Computed values

When Y₆CTe₃S₂ (space group No. 12) is calculated with DFT (r2SCAN), the elastic constant (C46) is 18.6 GPa.
We ran r²SCAN+rVV10 on C₂₀H₂₀I₃N₄O₂Re (space group No. 2) and found that its elastic constant (C24) is 3.1 GPa, its elastic constant (C25) is -0.6 GPa, its elastic constant (C26) is -1.6 GPa, its elastic constant (C34) is -5.9 GPa, its elastic constant (C35) is 1.9 GPa and its elastic constant (C36) is 0.1 GPa.
When intermetallic Mg₆Rh₅Ag (space group No. 65) is calculated with DFT (r2SCAN), the elastic constant (C44) is 74.0 GPa, the elastic constant (C55) is 73.9 GPa and the elastic constant (C66) is 45.7 GPa.
We ran DFT (r2SCAN) on titanium silicide (Ti₃Si) (space group No. 63) and found that its elastic constant (C44) is 78.4 GPa, its elastic constant (C55) is 85.3 GPa and its elastic constant (C66) is 27.0 GPa.
When Ba8GaGe2 (space group C2/m) is calculated with DFT (r2SCAN), the elastic constant (C46) is -1.4 GPa.
When Sr₂SiSe₂S₂ (space group No. 11) is calculated with r²SCAN+rVV10, the elastic constant (C11) is 72.2 GPa, the elastic constant (C12) is 22.5 GPa, the elastic constant (C13) is 29.5 GPa, the elastic constant (C22) is 75.4 GPa, the elastic constant (C23) is 20.7 GPa and the elastic constant (C33) is 71.6 GPa.
We ran DFT (r2SCAN) on nickel platinum silicide (NiPt₃Si₄) (space group No. 11) and found that its elastic constant (C44) is 98.3 GPa, its elastic constant (C55) is 112 GPa, its elastic constant (C66) is 77.2 GPa, its elastic constant (C15) is -1.0 GPa, its elastic constant (C25) is -4.8 GPa and its elastic constant (C35) is -2.0 GPa.
We ran DFT (r2SCAN) on sodium gallium phosphide (Na₃GaP₂) (space group No. 72) and found that its elastic constant (C44) is 10.5 GPa, its elastic constant (C55) is 22.1 GPa and its elastic constant (C66) is 25.6 GPa.